DFT results

The (10-10) facet of Mg<sub>3</sub>Y<sub>3</sub>Cu<sub>2</sub>Ga (P-62m) (slab thickness = 19.3 Å) was studied in r²SCAN, where its mean distance to the nearest neighbour equals 2.823 Å, its distance between the film's outermost nuclei equals 17.98 Å and its shortest distance between two atoms equals 2.703 Å.
A film, in (100) orientation, of AuIn<sub>3</sub> (approximately 10 Å thick, with Sn on the outermost In sites) was studied in GGA-PBEsol, where its mean distance to the nearest neighbour equals 2.798 Å, its height between the outermost atoms equals 8.559 Å and its distance from a replaced site to the nearest atom of the rest of the film equals 2.754 Å.